r2SCAN+rVV10 predicts that tris(acetylacetonato)rhodium adsorbed on amorphous Si3N4 surface with 4.3 NH2 nm⁻² and 4.3 NH nm⁻² (surface cell area 2.33 nm²) (remark: one patch of a glass that a learned potential made; the slab has a lower form) has a d_min(O_molecule–H_surface) of 2.22 angstrom and a net Bader charge on the adsorbed molecule of -0.02 e.